DFT results

[the Bethe-Salpeter equation (on r2SCAN's bands)] LuRbO2 (R-3m), gap: G0W0: BSE binding energy of the lowest singlet exciton = 0.668 eV, first bright exciton energy above S1 = 0.000 meV
[the Bethe-Salpeter equation (on r2SCAN's bands)] CaSiN2 (I-42d), gap: G0W0: BSE binding energy of the lowest singlet exciton = 0.669 eV, first bright exciton energy above S1 = 0.000 meV, energy of the first non-dark singlet exciton relative to the lowest singlet = 0.000 meV, total oscillator strength f_tot of the first bright exciton = 0.76 per nm³, oscillator strength of the first bright exciton along its strongest polarization direction = 1.1 per nm³, E(S1) − E(T1) = 116.5 meV
[the Bethe-Salpeter equation (on r2SCAN's bands)] Na6H2TeS (Fm-3m): BSE binding energy of the lowest singlet exciton = 0.442 eV, first bright exciton energy above S1 = 0.000 meV, total oscillator strength f_tot of the first bright exciton = 8.61 per nm³, oscillator strength of the first bright exciton along its strongest polarization direction = 8.6 per nm³, E(S1) − E(T1) = 234.6 meV
[the Bethe-Salpeter equation (on r2SCAN's bands)] CaLi2O2 (P-3m1), gap: G0W0: BSE binding energy of the lowest singlet exciton = 1.190 eV, first bright exciton energy above S1 = 21 meV, total oscillator strength f_tot of the first bright exciton = 7.07 per nm³, oscillator strength of the first bright exciton along its strongest polarization direction = 10.6 per nm³, E(S1) − E(T1) = 102.9 meV
[the Bethe-Salpeter equation (on r2SCAN's bands)] SbF3 (Ama2): BSE binding energy of the lowest singlet exciton = 1.443 eV, first bright exciton energy above S1 = 0.000 meV, total oscillator strength f_tot of the first bright exciton = 8.82 per nm³, oscillator strength of the first bright exciton along its strongest polarization direction = 26.5 per nm³, E(S1) − E(T1) = 1127.7 meV
[the Bethe-Salpeter equation (on r2SCAN's bands)] BaSnF4 (P4/nmm): BSE binding energy of the lowest singlet exciton = 0.938 eV, first bright exciton energy above S1 = 0.000 meV, total oscillator strength f_tot of the first bright exciton = 6.46 per nm³, oscillator strength of the first bright exciton along its strongest polarization direction = 9.7 per nm³, E(S1) − E(T1) = 594.7 meV
[the Bethe-Salpeter equation (on r2SCAN's bands)] KNH2 (P21/m): BSE binding energy of the lowest singlet exciton = 0.977 eV, first bright exciton energy above S1 = 0.000 meV, energy of the first non-dark singlet exciton relative to the lowest singlet = 0.000 meV, total oscillator strength f_tot of the first bright exciton = 1.33 per nm³, oscillator strength of the first bright exciton along its strongest polarization direction = 4.0 per nm³, E(S1) − E(T1) = 261.7 meV
[the Bethe-Salpeter equation (on r2SCAN's bands)] SiAsCl2 (C2/m): BSE binding energy of the lowest singlet exciton = 0.730 eV, first bright exciton energy above S1 = 327 meV, total oscillator strength f_tot of the first bright exciton = 0.21 per nm³, oscillator strength of the first bright exciton along its strongest polarization direction = 0.6 per nm³
[the Bethe-Salpeter equation (on r2SCAN's bands)] K2S2 (Immm): BSE binding energy of the lowest singlet exciton = 1.803 eV, first bright exciton energy above S1 = 1300 meV, energy of the first non-dark singlet exciton relative to the lowest singlet = 0.000 meV, total oscillator strength f_tot of the first bright exciton = 0.14 per nm³, oscillator strength of the first bright exciton along its strongest polarization direction = 0.4 per nm³, E(S1) − E(T1) = 664.4 meV
[the Bethe-Salpeter equation (on r2SCAN's bands)] Nb2O4BrF (Cm): BSE binding energy of the lowest singlet exciton = 0.605 eV, first bright exciton energy above S1 = 0.000 meV, total oscillator strength f_tot of the first bright exciton = 0.24 per nm³, oscillator strength of the first bright exciton along its strongest polarization direction = 0.7 per nm³, E(S1) − E(T1) = 14.2 meV
[the Bethe-Salpeter equation (on r2SCAN's bands)] BiAsO4 (I41/a): BSE binding energy of the lowest singlet exciton = 0.318 eV
[the Bethe-Salpeter equation (on r2SCAN's bands)] SrRb2Cl4 (I4/mmm): BSE binding energy of the lowest singlet exciton = 1.281 eV, first bright exciton energy above S1 = 0.000 meV, total oscillator strength f_tot of the first bright exciton = 3.05 per nm³, oscillator strength of the first bright exciton along its strongest polarization direction = 4.6 per nm³, E(S1) − E(T1) = 175.6 meV